Calculated properties

Q: What does r²SCAN+rVV10 give for F-43m ZnS(110) on Fm-3m Na2O(110), fit 2?
A: The work of interfacial separation is 0.859 J m-2, the d_min (film–substrate) is 1.92 angstrom and the interface dipole (ID) is 2.39 eV.

Task: estimate the r²SCAN+rVV10 result for the RbErS2 (10-14)/tetragonal barium titanate (210) interface.
Answer: work of interfacial separation 1.47 J m-2, d_min (film–substrate) 2.23 angstrom and interface dipole (ID) -0.243 eV

Task: estimate the r²SCAN+rVV10 result for Pm-3m BaNbO3(100) on Fm-3m TaN(100).
Answer: work of interfacial separation 2.01 J m-2, d_min (film–substrate) 2.09 angstrom and contact potential difference Φ(BaNbO3) − Φ(TaN) -0.629 eV

Q: What does r²SCAN+rVV10 give for the lanthanum oxytelluride (103)/LuNiSb (110) interface?
A: The work of interfacial separation is 1.04 J m-2, the d_min (film–substrate) is 2.12 angstrom and the interface dipole (ID) is -0.817 eV.

Q: What does r²SCAN+rVV10 give for the platinum silicide (100)/MnIr (110) interface?
A: The work of interfacial separation is 3.93 J m-2, the d_min (film–substrate) is 2.23 angstrom and the contact potential difference Φ(PtSi) − Φ(MnIr) is 0.256 eV.

Task: estimate the r²SCAN+rVV10 result for Sn(100) on Sr-ended SrSnO3(010) (orthorhombic perovskite structure) (remark: this method failed a lab check: a work of adhesion's change between two substrates).
Answer: work of separation (WoS) 0.600 J m-2, adhesion work (no more than twice the surface energy of the metal) 0.605 J m-2 and contact angle θ 89.0 °

Task: estimate the r²SCAN+rVV10 result for the gold (100)/NbIr3 (100) interface.
Answer: work of interfacial separation 4.02 J m-2, d_min (film–substrate) 2.72 angstrom and contact potential difference Φ(Au) − Φ(NbIr3) 0.0828 eV

Q: What does r²SCAN+rVV10 give for Cmme Pb2OClF(010) on P-3m1 CaZn2As2(10-11)?
A: The work of interfacial separation is 0.353 J m-2, the d_min (film–substrate) is 2.51 angstrom and the interface dipole (ID) is -0.163 eV.

Q: What does r²SCAN+rVV10 give for the chromium antimonide (0001)/BaCu2Se2 (101) interface, coincidence cell 2 (remark: this method failed a lab check: work of separation)?
A: The work of interfacial separation is 1.64 J m-2.

Task: estimate the r²SCAN+rVV10 result for the magnesium germanium arsenide (110)/lithium sulfide (111) interface.
Answer: work of interfacial separation 0.344 J m-2, d_min (film–substrate) 2.55 angstrom and interface dipole (ID) 0.906 eV

Q: What does r²SCAN+rVV10 give for the tin (101)/gold (100) interface, coincidence cell 3?
A: The work of interfacial separation is 1.83 J m-2, the d_min (film–substrate) is 2.68 angstrom and the contact potential difference Φ(Sn) − Φ(Au) is -0.748 eV.

Q: What does r²SCAN+rVV10 give for the calcium (110)/MgMoN2 (10-12) interface (remark: this method failed a lab check: work of separation)?
A: The work of interfacial separation is 1.86 J m-2.

Q: What does r²SCAN+rVV10 give for the LaOS (110)/t-HfO2 (101) interface?
A: The work of interfacial separation is 0.828 J m-2, the d_min (film–substrate) is 2.49 angstrom and the interface dipole (ID) is -0.788 eV.

Q: What does r²SCAN+rVV10 give for the zinc metasilicate (100)/NbBO4 (110) interface, coincidence cell 2?
A: The work of interfacial separation is 0.345 J m-2, the d_min (film–substrate) is 1.98 angstrom and the interface dipole (ID) is 1.28 eV.

Q: What does r²SCAN+rVV10 give for Pmc21 ScAlN2(110) [wurtzite (10-10)] on P3221 SiO2(01-11)?
A: The work of interfacial separation is 2.01 J m-2, the d_min (film–substrate) is 1.70 angstrom and the interface dipole (ID) is -0.824 eV.

Q: What does r²SCAN+rVV10 give for the cubic zirconia (110)/copper(I) bromide (110) interface?
A: The work of interfacial separation is 0.566 J m-2, the d_min (film–substrate) is 1.86 angstrom and the interface dipole (ID) is -1.42 eV.